Calculated properties

formula, space group, system, theory, cell volume per atom [Å³/atom]
B6SbP5, No. 157, -, PBEsol, 12.4
Sn3MoS6Se2, No. 156, -, r2SCAN+rVV10, 22.7
InBNAs, R3m, -, r2SCAN, 14.9
Ti4LiCu, No. 65, -, HSE06, 15.8
ordered Ge0.125Si0.875, No. 25, +2% uniaxial strain along [001], PBEsol, 20.5
YCuMnGe2, No. 119, +0.75% uniaxial strain along [110], r2SCAN, 17.5
Ga2I3Br, C2, -, rVV10, 38.8
BaAuGa3, No. 107, -, PET-MAD-S 1.6 (machine-learned potential), 22.7
LaNiP, No. 109, -, LDA, 18.1
SnPb3Se2Te2, No. 42, -, WC, 31.1
HgCd3STe3, Amm2, -, PBEsol, 31.8
BaAgCuSi, No. 160, -, r2SCAN+SOC, 23.2